Simulation summary

| Compound | Space group | Case | Functional | Remark | Result |
|---|---|---|---|---|---|
| Hg2Mn2S3Te | Pm | - | HSE | - | ΔHf -0.51 eV atom⁻¹ |
| ZnMoTa2 | P4/mmm | - | HSEsol | - | calculated band-gap energy 0.00 eV |
| PtTa | Pmma | - | PET-OMAD-S (machine-learned potential) | - | G_Hill 109.1 GPa; modulus of elasticity (Hill average) 286.1 GPa; Hill-averaged Poisson ratio 0.311; longitudinal wave velocity of the polycrystalline aggregate 4.508 km/s; transverse elastic wave velocity in the polycrystal 2.358 km/s; Debye temperature from elastic constants 312.2 K |
| Nb2YGe2 | I4/mmm | - | r²SCAN | - | density 7.132 g cm⁻³; mean nearest-neighbor separation 2.682 Å; unit-cell parameter a 4.039 Å; lattice parameter c 11.99 Å; average nearest-neighbor distance at the 8-coordinate Nb site 2.768 Å |
| CuZnBa2 | P4/mmm | - | PET-MAD-S 1.6 (machine-learned potential) | - | bulk modulus 25 GPa |
| Ti2CSi | Pmn21 | - | GGA-PBEsol | - | mean atomic volume 12.0 Å³ per atom |
| ScFrTe2 | P63/mmc | - | AM05+SOC | - | calculated Eg^dir 0.839 eV |
| Al2InN3 | P3m1 | (10-10) in-plane biaxial strain of +2.25%, no out-of-plane cell relaxation | r²SCAN | doubtful | static εr 10.2 |